r²SCAN gives B2 YCd in Pm-3m a resistivity at 300 K of 27.7 μΩ cm.
r²SCAN gives the Y-Nb-Al compound YNb2Al4 in I4/mmm, tetragonal a resistivity at 300 K of 25.5 μΩ cm.
r²SCAN gives the V-Mo-Cu compound V2MoCu in Fm-3m, cubic a resistivity at 300 K of 54.1 μΩ cm.
r²SCAN predicts that the Y-Zr compound YZr3 in P-6m2, hexagonal has a resistivity at 300 K of 94.8 μΩ cm.
GGA-PBEsol gives the Ir-Cu-Zn compound Ir2CuZn in P4mm, tetragonal a resistivity at 300 K of 20.7 μΩ cm.
Measurements on Ti2AlN (P63/mmc) find a resistivity of 34.3 μΩ cm (300 K, residual resistivity ratio 2.8). r²SCAN gives Ti2AlN in P63/mmc a resistivity at 300 K of 18.1 μΩ cm.
r²SCAN predicts that the Hf-Cu-Ga compound HfCu4Ga in F-43m, cubic has a resistivity at 300 K of 58.1 μΩ cm.
GGA-PBEsol gives zirconium niobium aluminum carbide (ZrNbAlC) in P-6m2, hexagonal a resistivity at 300 K of 37.1 μΩ cm.
r²SCAN predicts that the Mo-Ni-Al compound MoNi2Al in P63/mmc, hexagonal (remark: doubtful) has a resistivity at 300 K of 166.8 μΩ cm.
r²SCAN predicts that W2PtAg in Amm2 has a resistivity at 300 K of 89.7 μΩ cm.
r²SCAN predicts that the Os-Ir compound OsIr3 in Cmmm, orthorhombic has a resistivity at 300 K of 7.2 μΩ cm.
GGA-PBEsol gives Al3Au2HfPtTi2 in Amm2, orthorhombic (remark: doubtful) a resistivity at 300 K of 74.3 μΩ cm.
GGA-PBEsol predicts that titanium gallium antimonide (Ti2GaSb3) in P-4m2, tetragonal has a resistivity at 300 K of 29.2 μΩ cm.
Experiment gives unstrained Cu0.4Zn0.6 (alloy, γ, I-43m) a resistivity of 12 μΩ cm (298 K, approximate, read from composition curve). r²SCAN gives the Cu-Zn compound Cu2Zn3 in P-3m1, trigonal (on the lattice of Cu2Al3) a resistivity at 300 K of 9.8 μΩ cm.
GGA-PBEsol predicts that zirconium molybdenum boride (ZrMo3B4) in Pmm2, orthorhombic has a resistivity at 300 K of 23.3 μΩ cm.
r²SCAN predicts that tungsten molybdenum nitride (W5MoN6) in P3m1, trigonal has a resistivity at 300 K of 63.5 μΩ cm.
GGA-PBEsol predicts that the Sr-Pt-Al compound SrPtAl in P-62m, hexagonal has a resistivity at 300 K of 49.6 μΩ cm.
As measured, CuAu (Fm-3m) has a resistivity of 14 μΩ cm (atomically disordered). GGA-PBEsol gives the Cu-Au compound CuAu in P-3m1, trigonal a resistivity at 300 K of 3.9 μΩ cm.
r²SCAN predicts that the Mg-Ni-Ag compound Mg2NiAg in P4/mmm, tetragonal has a resistivity at 300 K of 5.0 μΩ cm.
r²SCAN predicts that the W-Mo-Al compound W2MoAl in Ama2, orthorhombic has a resistivity at 300 K of 24.1 μΩ cm.
GGA-PBEsol gives C2HfN2Ti3 in Cmmm, orthorhombic a resistivity at 300 K of 18.2 μΩ cm.
r²SCAN predicts that the Ru-Ir-Ag compound Ru2IrAg in Pmmm, orthorhombic has a resistivity at 300 K of 19.6 μΩ cm.
r²SCAN gives the Y-Hf-Ir compound YHfIr2 in P4/mmm, tetragonal a resistivity at 300 K of 22.8 μΩ cm.
r²SCAN predicts that AgCu2GaS4 in I-42m has a resistivity at 300 K of 46.2 μΩ cm.